Calculated properties

| compound | space group | case | method | remark | result |
|---|---|---|---|---|---|
| RuSi | Pm-3m | dissolved Sn, rich limits set by the pure elements or spontaneous vacancies, ignoring other compounds | RPBE on r2SCAN geometries | the same calculation in r2SCAN missed its lab check; may not be converged with the cell's size; this route is in doubt | equilibrium activation energy of diffusion by Ru vacancies, from its most stable site (Ru-rich) 6.86 eV; equilibrium activation energy of diffusion by Ru vacancies, from its most stable site (Si-rich) 5.45 eV |
| tetragonal intermetallic Ru₂Al₃ | I4/mmm | Pt solute, element-rich limits at μ_i = μ_i(pure element) or where a vacancy formation energy reaches zero, other compounds neglected | optB86b-vdW on r2SCAN geometries | the same calculation in r2SCAN missed its lab check; this route is in doubt | equilibrium activation energy of diffusion by Ru vacancies, from its most stable site (Ru-rich) 5.45 eV; equilibrium activation energy of diffusion by Al vacancies, from its most stable site (Ru-rich) 3.67 eV; equilibrium activation energy of diffusion by Ru vacancies, from its most stable site (Al-rich) 3.78 eV; equilibrium activation energy of diffusion by Al vacancies, from its most stable site (Al-rich) 7.57 eV |
| cubic intermetallic RuAl | Pm3̄m | Be solute, element-rich limits at μ_i = μ_i(pure element) or where a vacancy formation energy reaches zero, other compounds neglected | optB86b-vdW on r2SCAN geometries | the same calculation in r2SCAN missed its lab check; this route is in doubt | equilibrium activation energy of diffusion by Ru vacancies, from its most stable site (Ru-rich) 4.47 eV; equilibrium activation energy of diffusion by Al vacancies, from its most stable site (Ru-rich) 5.29 eV; equilibrium activation energy of diffusion by Ru vacancies, from its most stable site (Al-rich) 2.47 eV; equilibrium activation energy of diffusion by Al vacancies, from its most stable site (Al-rich) 8.31 eV |